DFT results

We ran WC on Al$_{3}$PSb$_{2}$ in Imm2 ((001) plane strained biaxially by +4.5%) and found that its calculated minimum direct band gap is 0.747 eV.